Relaxed structures from a DFT study of the aqueous oxidation of the Si-Si bond of Si(SiH3)F2-SiH3 (a cluster model of silicon) by HO2⁻; 4 further explicit waters, multistep oxidation

They can include metastable forms and fragments. Learned potentials proposed many of the starting structures.

The reactants' complex (2 F, 15 H, 6 O and 3 Si atoms, charge -1, singlet), relaxed in B3LYP-D4 in a continuum of water:
26
pbc="F F F"
F -2.281 1.117 1.355
Si -2.441 0.816 -0.241
F -4.086 0.909 -0.363
Si -1.948 -1.432 -0.713
Si -1.623 2.599 -1.528
O 0.82 1.15 1.119
O 0.127 0.805 -0.119
O 0.605 -0.984 2.523
O 3.342 1.039 0.483
O 2.061 -0.868 -1.113
O 1.601 -2.82 0.801
H -1.424 -2.099 0.505
H -3.174 -2.148 -1.159
H -0.937 -1.513 -1.796
H -2.752 3.363 -2.131
H -0.833 3.531 -0.686
H -0.786 2.077 -2.637
H 0.743 0.165 -0.564
H -0.339 -1.124 2.689
H 0.66 -0.114 1.973
H 3.589 1.86 0.032
H 2.367 1.158 0.748
H 2.706 -0.277 -0.664
H 1.938 -1.62 -0.486
H 0.876 -3.393 0.511
H 1.188 -2.198 1.46

The products' complex (2 F, 15 H, 6 O and 3 Si atoms, charge -1, singlet), relaxed in B3LYP-D4 in a continuum of water:
26
pbc="F F F"
F -1.538 -0.841 0.621
Si 0.097 -0.602 1.136
F 1.745 -0.356 1.695
Si -0.318 -1.574 3.235
Si 0.905 2.326 1.345
O -0.079 1.068 0.915
O -0.449 0.455 -3.124
O 2.074 0.186 -1.926
O -0.911 -2.13 -2.326
O 0.706 -1.439 -0.185
O -1.832 1.796 -1.108
H -1.697 -2.107 3.437
H 0.619 -2.705 3.502
H -0.084 -0.58 4.324
H 2.184 2.323 0.598
H 0.163 3.564 1.001
H 1.179 2.325 2.802
H -0.959 0.964 -2.451
H 0.472 0.442 -2.778
H 2.694 -0.338 -2.456
H -1.855 -2.258 -2.147
H -0.84 -1.21 -2.688
H 0.035 -1.75 -0.837
H 1.7 -0.447 -1.265
H -1.303 1.487 -0.336
H -2.708 1.399 -0.984

An intermediate (2 F, 15 H, 6 O and 3 Si atoms, charge -1, singlet), relaxed in B3LYP-D4 in a continuum of water:
26
pbc="F F F"
F -1.319 -2.545 -1.439
Si -0.084 -1.497 -0.769
F -0.661 -0.274 -1.766
Si -1.08 -1.852 1.351
Si 1.617 -2.787 -1.764
O 1.033 -0.351 0.056
O 2.031 0.228 -0.842
O 1.113 2.766 -1.129
O -1.933 2.117 1.674
O -1.576 2.262 -1.053
O 0.692 1.477 2.033
H -2.425 -1.205 1.38
H -1.306 -3.31 1.566
H -0.333 -1.35 2.536
H 2.953 -2.639 -1.123
H 1.782 -2.45 -3.209
H 1.277 -4.239 -1.714
H 1.687 1.156 -0.964
H 1.358 3.259 -0.332
H 0.126 2.677 -1.081
H -2.469 1.346 1.916
H -0.999 1.858 1.886
H -1.776 2.206 -0.087
H -1.418 1.339 -1.324
H 0.878 1.02 2.867
H 0.83 0.791 1.331

An intermediate (2 F, 15 H, 6 O and 3 Si atoms, charge -1, singlet), relaxed in B3LYP-D4 in a continuum of water:
26
pbc="F F F"
F -0.357 0.243 -1.217
Si -0.459 -1.417 -0.609
F -0.568 -3.059 0.054
Si 1.553 -2.033 -1.67
Si -2.605 -1.722 -1.531
O 1.143 2.775 2.616
O 0.361 3.253 1.5
O -1.662 1.523 1.657
O 1.568 2.148 -0.834
O -0.344 -0.779 0.977
O 2.099 0.533 1.435
H 1.3 -3.074 -2.71
H 2.272 -0.917 -2.347
H 2.503 -2.641 -0.693
H -2.594 -2.829 -2.532
H -3.175 -0.527 -2.216
H -3.576 -2.126 -0.472
H -0.453 2.669 1.54
H -1.229 0.676 1.386
H -2.366 1.667 1.006
H 1.162 2.663 -0.104
H 0.881 1.487 -1.059
H -0.441 -1.462 1.66
H 1.264 0.022 1.339
H 2.176 0.991 0.571
H 1.548 1.936 2.253
